DFT-r2SCAN gives AlCuZr4 (I422) a volume of 20 Å³/atom.

DFT-r2SCAN gives Ga2Ca5 (Ibam) a volume of 30 Å³/atom.

r2SCAN+rVV10 predicts that Bi2AcNa3Te6 (C2/m) has a volume of 34 Å³/atom.

r2SCAN+U gives Zr3MnRb2O8 (R3m) a volume of 18 Å³/atom.

DFT-r2SCAN gives Hg2AcF8 (I422) a volume of 17 Å³/atom.

DFT-r2SCAN predicts that Al3Ru2Mg (P4/mmm) has a volume of 15 Å³/atom.

DFT-r2SCAN predicts that CsSrCuF6 (Imma) has a volume of 17 Å³/atom.

DFT-r2SCAN gives Zn2PdSr (R3m) a volume of 23 Å³/atom.